Calculated properties

Formula; Space group; Case; Theory; Remark; γ_surf [J/m2]; lab value
rhombohedral GaAlSb2(11-20) slab; R3m; 13.2 Å thin film; GGA-PBEsol; doubtful: it includes the strain energy of another functional's geometry; 0.60; -
W2B; I4/mcm; (101) surface, 3.6 Å film; GGA-PBEsol; -; 3.57; -
rhombohedral TiNbC2(10-10) slab; R-3m; 5.4 Å thin film; r²SCAN; doubtful: it includes the strain energy of another functional's geometry; 3.88; -
CuPt-ordered InAlP2(11-20) slab; -; 8.0 Å thin film; LDA; doubtful: it includes the strain energy of another functional's geometry; 0.87; -
AlBP2; C2/m; (100) surface, 11.8 Å film; PET-OMAD-S (machine-learned potential); -; 0.76; -
Ti; Fm-3m; (110) surface, 5.7 Å film; CHGNet 0.3.0 (machine-learned potential); -; 0.99; Ti (phase not stated): mean surface energy 1.7 J/m² (high temperature, printed temperature unit doubtful)
cubic InN(110) slab; F-43m; 7.1 Å thin film; r²SCAN; -; 1.51; -
monoclinic TaMoGe2Si2(100) slab; C2/m; 16.3 Å thin film; GGA-PBE; doubtful: it includes the strain energy of another functional's geometry; 1.70; -
ZrTi2C; P63/mmc; (11-20) surface, 4.5 Å film; PW91; doubtful: it includes the strain energy of another functional's geometry; 2.29; -
orthorhombic InGa2As3(100) slab; Imm2; 8.1 Å thin film; rSCAN; doubtful: it includes the strain energy of another functional's geometry; 0.62; -
rhombohedral HgSnCO(11-20) slab; R3m; 10.9 Å thin film; r²SCAN; doubtful: it includes the strain energy of another functional's geometry; 1.15; -
FeCoNi; P3m1; (11-20) surface, 8.0 Å film; PET-OMat-S (machine-learned potential); -; 2.20; -
beta-Sn(110) slab; -; 8.4 Å thin film; LDA; -; 0.72; Sn (I41/amd): mean surface energy 0.685 J/m² (at the melting point)
B20 MnSi(001) slab; -; 8.9 Å thin film; GGA-PBEsol; -; 2.48; -
MoSi2-type Au2Al(001) slab; I4/mmm; 17.5 Å thin film; GGA-PBE; doubtful: it includes the strain energy of another functional's geometry; 1.07; -
rhombohedral Al5PAs3Sb(11-20) slab; R3m; 6.1 Å thin film; GGA-PBEsol; -; 0.79; -
Ta3CN2; Cm; (010) surface, 7.4 Å film; r²SCAN; -; 3.12; -
monoclinic Ba2LaSbO6(010) slab; C2/m; 12.1 Å thin film; MACE-MPA-0 (machine-learned potential); -; 1.21; -
CrB; Cmcm; (001) surface, 5.8 Å film; rev-vdW-DF2; doubtful: it includes the strain energy of another functional's geometry; 4.26; -
monoclinic ScAlN2(010) slab; C2/m; 7.6 Å thin film; LAK; doubtful: it includes the strain energy of another functional's geometry; 2.89; -
In3P2Sb; P3m1; (11-20) surface, 4.3 Å film; GGA-PBEsol; -; 0.43; -
rhombohedral PbCdSSe(11-20) slab; R3m; 4.2 Å thin film; GGA-PBE; -; 0.23; -
monoclinic NaBiO2(001) slab; C2/c; 7.2 Å thin film; GGA-PBE; -; 0.35; -
Zr2CS MAX phase(11-20) slab; -; 6.8 Å thin film; GGA-PBE; -; 2.19; -
monoclinic Y2Sc3N5(100) slab; C2/m; 19.0 Å thin film; GGA-PBEsol; -; 2.85; -
cubic Fe3Sn(110) slab; Fm-3m; 6.3 Å thin film; r²SCAN; doubtful: it includes the strain energy of another functional's geometry; 1.33; -
monoclinic Nb4CN(010) slab; P2_1/m; 7.8 Å thin film; GGA-PBEsol; -; 3.11; -
InAl2PAs2; I-4m2; (100) surface, 4.1 Å film; LDA; doubtful: it includes the strain energy of another functional's geometry; 0.71; -
AlGa2P3; Cmc21; (100) surface, 17.5 Å film; rSCAN; doubtful: it includes the strain energy of another functional's geometry; 0.78; -
TiMoN2; P-3m1; (10-10) surface, 4.9 Å film; LDA; doubtful: it includes the strain energy of another functional's geometry; 2.41; -
hexagonal WN(10-10) slab; P6_3mc; 7.6 Å thin film; rev-vdW-DF2; doubtful: it includes the strain energy of another functional's geometry; 1.71; -
VPtSi; F-43m; (110) surface, 6.1 Å film; GGA-PBEsol; -; 1.98; -